First-principles data

Task: estimate the optB88-vdW//rev-vdW-DF2 result for *CH3CH2OH → *CH3CH2O + *H on C2H5*-precovered Ru(0001), 4.9 C2H5* nm⁻² (1.02 nm² cell) (remark: the same calculation in rev-vdW-DF2 missed its lab check on clean surfaces' barriers; the layer has a lower arrangement that the search missed; the layer rearranges into a lower form than its reference; the search may have missed a lower arrangement of the layer; any barrier to entering the layer is left out).
Answer: energy of the transition state relative to the gas-phase reactant -0.19 eV

Task: estimate the HSE06 on r2SCAN geometries result for an In atom (bonded to 5 O; to 6 O without the defect; 3.70 Å from the defect) at an O vacancy holding two H (charge +2; as one H on metal and a hydroxyl; the missing O was bonded to 1 In, 2 Ga and 1 Zn; nearest metals Ga at 1.7 Å, Zn at 2.0 Å, In at 2.2 Å, Ga at 2.9 Å and In at 3.8 Å) in amorphous oxide with a metal composition of In:Ga:Zn = 2:1:1 (remark: such values missed their lab check, which had only other elements; a learned potential made the glass).
Answer: quadrupole coupling C_Q of ¹¹⁵In 256 MHz

Task: estimate the RPBE ΔSCF on r2SCAN+rVV10 geometries result for a surface Ti atom (bonded to 2 H and 9 Ti, and to C of the adsorbate; 0.2 Å above the adsorbate-free surface's top heavy atom; one of 2 alike) beside reacted SiMe3(NHSiMe3) (split into C6H12NSi2 (on Ti) and 7 × H (on Ti)) on Ti(0001) (clean surface) (coverage 0.84 per nm²) (remark: its lab check passed, but had no case like this; other products may be lower).
Answer: core-level Ti 2p3/2 binding energy (from the Fermi level, calibrated to one measured line) 453.98 eV and core-level Ti 2p3/2 binding-energy shift (relative to the substrate's own line) 0.25 eV

Q: What does LDA on r2SCAN+rVV10 geometries give for a free-standing (101) film of 6 cation layers cut from tetragonal (P42/nmc) HfO2 (indexed on a 3.6 × 3.6 × 5.2 Å cell, with 2 H2O taken up on each face, doped with 2 La for Hf and 1 O vacancy per 45 Å² cell, dopants in the outermost cation layer at the face with the lower vacuum level before doping) (remark: the same calculation in r2SCAN+rVV10 missed its lab check; includes the doped film's leaving its phase; includes a lasting rearrangement of the host; the doped film is only metastable with the dopants in the middle)?
A: The segregation energy from the film's middle (negative if favorable) is -0.530 eV per La.

Q: What does r2SCAN molecular dynamics give for one impact of a neutral 25 eV Cl atom on HfO2(-111) (monoclinic, fluorinated, 18.3 F/nm²) (incident along the normal, aimed at a point 0.1 Å from the highest Hf atom, on a line that passes 0.54 Å from F 1.8 Å above the top and 0.10 Å from Hf at the top, slab at 0 K, depths below the host's highest atom, negative above it) (remark: one trajectory, not a mean)?
A: The gain in potential energy (at 0.8 fs) is -0.05 eV, the gain in potential energy (at 6.2 fs) is -0.07 eV, the gain in potential energy (at 11.6 fs) is 0.62 eV, the gain in potential energy (at 17.3 fs) is 5.81 eV, the gain in potential energy (at 21.1 fs) is 9.40 eV and the gain in potential energy (at 25.4 fs) is 6.01 eV.

Task: estimate the r2SCAN on r2SCAN+rVV10 geometries result for a free-standing (011) film of 8 cation layers cut from polar orthorhombic (Pca21) ZrO2 (polar axis c, 1×2 cell, with 3 × (OH⁻ added on the positive face and H⁺ added on the negative face) per 76 Å² cell) (remark: not checked against measurements; includes the effect of the field from its faces' net charge; the bare film is only metastable; it may have no barrier to the lower form; only metastable).
Answer: energy change from the bare film (per pair of charges put on the faces, taking up H2O, negative if favorable) -2.382 eV

Task: estimate the HSEsol result for Hf on Al's site next to Sr on La's site in rhombohedral LaAlO3 [R-3c] (in its lowest form at each charge) (remark: rough, as the host's stress is far from linear; one charge would lose its carrier to a band; not checked against measurements).
Answer: pressure coefficient of the transition level's height above the valence band (+2/+1) -6 meV/GPa and pressure coefficient of the transition level's depth below the conduction band (+2/+1) -5 meV/GPa

Task: estimate the ωB97X-D3(BJ) result for gaseous BCl(CH2CH3)2.
Answer: dipole moment 1.67 D

Task: estimate the r2SCAN+rVV10 result for the band of the bend of NH bonded to three Ga (the lower in wavenumber of 2 such; one mode per cell) at the reacting site before the step N-H* + HfCl4 → N-HfCl3* + HCl on GaN(10-10) fully covered with Ga–NH2 and N–H groups (one adsorbate per top-layer Ga or N) (1.0 nm² cell) (remark: not checked against measurements).
Answer: infrared intensity (per cell, field normal to the surface) 0.3 km/mol

Q: What does LAK on r2SCAN geometries give for an O atom (bonded to 1 In, 1 Ga and 1 Zn; 2.75 Å from the defect) at an O vacancy with one H 2.5 Å away (charge -1; as H on metal; the missing O was bonded to 2 In, 1 Ga and 1 Zn; the metals nearest to the vacant site are In at 1.6 Å, Ga at 1.7 Å, Zn at 2.3 Å, In at 2.6 Å and In at 3.5 Å) in amorphous oxide with a metal composition of In:Ga:Zn = 2:3:1 (remark: such values missed their lab check; a learned potential made the glass; metals trap two of the electrons, and in HSE06 such forms are almost never as stable as charge +1)?
A: The quadrupole coupling C_Q of ¹⁷O is 4.76 MHz.

Task: estimate the r2SCAN result for an In atom (bonded to 6 O; 3.50 Å from the defect) at interstitial H (charge -1; as H on metal; nearest metals In at 1.7 Å, Ga at 2.6 Å, In at 2.7 Å, Ga at 2.8 Å and Zn at 2.8 Å) in amorphous oxide with a metal composition of In:Ga:Zn = 1:4:1 (remark: not checked against measurements; a learned potential made the glass; usually not the lowest form at this charge; without the cell's charged background, about 0.2 eV higher per unit of positive charge; with the core hole its sign may differ).
Answer: initial-state In 1s binding-energy shift (relative to its element's mean in the defect-free film) -0.27 eV and initial-state In 1s binding-energy shift (relative to the same atom without the defect) 0.03 eV

Task: estimate the r2SCAN+rVV10//rev-vdW-DF2 result for AlH(CH3)2* → Al(CH3)2* + H*, Al/Sc-terminated Al3Sc(111), 2.5 Me-amd nm⁻² precoverage (2.03 nm² cell, Me-amd: N,N'-dimethylacetamidinate) (remark: the same calculation in rev-vdW-DF2 missed its lab check on clean surfaces' barriers; the clean surface was searched harder than the layer; the clean surface's cell may differ in width).
Answer: energy of the transition state less that on the clean surface, both relative to the gas -0.06 eV

Task: estimate the result of a collision-limit estimate on ωB97M-V//PBE0-D3(BJ) for the gas-phase reaction Hf(SiH3)(OMe)3 → Hf(OMe)3 + SiH3 (remark: not checked against measurements).
Answer: log10 of an upper bound on the high-pressure rate constant in s⁻¹ (200 °C) -12.5, log10 of an upper bound on the high-pressure rate constant in s⁻¹ (300 °C) -7.1 and log10 of an upper bound on the high-pressure rate constant in s⁻¹ (400 °C) -3.2

Q: What does HSE06 on r2SCAN geometries give for an O atom (bonded to 3 Ga; 3.33 Å from the defect) at interstitial H (charge +1; as a hydroxyl; nearest metals Ga at 2.3 Å, Ga at 2.7 Å, In at 2.7 Å, Ga at 2.8 Å and Ga at 2.9 Å) in amorphous In-Ga oxide (In:Ga = 1:2) (remark: such values missed their lab check; a learned potential made the glass; includes a lasting rearrangement of the glass)?
A: The quadrupole coupling C_Q of ¹⁷O is 6.72 MHz.

Q: What does HSE06 give for a Si vacancy near the interface of HfO2/SiO2 on Si0.75Ge0.25(001) strained to Si (3.1 Å into the Si0.75Ge0.25 from interface 1, the upper (001) face of Si0.75Ge0.25 against SiO2) (remark: one site in one model; shallow levels aren't counted; the defect moves or rebonds away from this site)?
A: The stable charge with the Fermi level at the VBM of Si0.75Ge0.25 is 0.00 e and the stable charge with the Fermi level at the CBM of Si0.75Ge0.25 is -2 e.

Task: estimate the B3LYP-D4/C-PCM result for the first intermediate in the aqueous cleavage of the Si-Ge bond of SiH2(GeH3)-GeH3 (a cluster model of SiGe) by F⁻ (6 further explicit waters, etchant at 1 mol/L, associative path; at this point: adduct).
Answer: Si-Ge distance (bond to the leaving group) 2.393 Å, Si-F distance (new bond) 1.928 Å and angle between the new bond and the bond to the leaving group 90 degrees

Task: estimate the HSE06 result for Cl on O's site next to Hf on Al's site in α-Al2O3 [R-3c] (in its lowest form at each charge) (remark: the pair may not be bound; the supercell may bias an open shell's anisotropy; not checked against measurements).
Answer: transition level above the valence band top at a hydrostatic volume change of -1.5% (+2/+1) 6.062 eV, transition level above the valence band top at a hydrostatic volume change of +1.5% (+2/+1) 6.024 eV, transition level above the valence band top at -2% biaxial strain in the (001) plane (+2/+1) 6.020 eV, transition level above the valence band top at +2% biaxial strain in the (001) plane (+2/+1) 5.829 eV, transition level above the valence band top at -1% strain under uniaxial stress along [100] in the most favourable orientation (+2/+1) 6.038 eV and transition level above the valence band top at +1% strain under uniaxial stress along [100] in the most favourable orientation (+2/+1) 6.014 eV

Q: What does r2SCAN on HSE06 geometries give for O on C's site next to Si on C's site in 4H-SiC [P63mc] (4H polytype, charge +1, spin 1/2, on the hexagonal site of C and the quasi-cubic site of C, about Cs symmetry, nucleus: Si with 4 C at 1.85 to 1.88 Å, 2.93 Å from the atom with the most spin, mean of 2 alike) (remark: this charge is never the stable one; the isotropic part lacks core polarization)?
A: The isotropic ²⁹Si hyperfine coupling a is -34.0 MHz and the axial ²⁹Si hyperfine coupling b (A∥ = a + 2b) is -2.01 MHz.

Q: What does PBEsol on HSE06 geometries give for a pair made of a substitutional oxygen dopant and a substitutional germanium dopant in cubic diamond (C) (charge -1, spin 1/2, about C1 symmetry)?
A: The net spin on all the C atoms is 0.89 electrons, the net spin on all the Ge atoms is 0.01 electrons and the net spin on all the O atoms is 0.10 electrons.

Q: What does r2SCAN+rVV10 give for one adsorbed Rh atom on an Ag(111) substrate (remark: this method missed its lab check on barriers)?
A: The hopping diffusion barrier in the easiest direction is 0.042 eV.

Task: estimate the r2SCAN result for O_{i} migration in NbSi2 [P6222] (at the highest saddle for diffusion in three dimensions, O next to 2 Si and 1 Nb).
Answer: shortest O-Si distance 1.70 Å, shortest O-Nb distance 2.03 Å, distance of O from the nearest ideal Si site 1.43 Å and length of O's hop 3.08 Å

Task: estimate the PBEsol (partly with r2SCAN force constants) + T-matrix and Boltzmann transport result for phosphorus at the zinc position in ZnSe (charge +1, no free-carrier scattering, 1e20 defects/cm³) (remark: the same calculation in r2SCAN missed its lab check on dopants that give free carriers; the defect's scattering is probably a little low; from a small supercell, whose images affect the defect strongly).
Answer: reduction of the lattice thermal conductivity at 300 K 52 % and added thermal resistivity at 300 K 60 m K/kW

Q: What does HSE06 give for a pair made of interstitial hydrogen and beryllium at the gallium position in monoclinic Ga2O3 (in its lowest form at each charge) (remark: the supercell may bias an open shell's anisotropy; not checked against measurements)?
A: The slope of the formation energy with tensile biaxial strain in the (001) plane (charge +1, Fermi level at the valence band top) is 14 meV/% and the slope of the formation energy with tensile strain under uniaxial stress along [100] (charge +1, Fermi level at the valence band top) is -42 meV/%.

Task: estimate the RPBE on rescaled rev-vdW-DF2 geometries result for outward diffusion of H at the Co/Si-terminated CoSi2(110) surface (the most weakly bound atom of an adsorbed layer of 9.9 H atoms/nm² (8 per cell), with the others left on the surface, from its most stable site 2.15 to 4.3 Å deep to that up to 2.15 Å deep) (remark: not checked against measurements).
Answer: overall barrier (without zero-point energy) 0.21 eV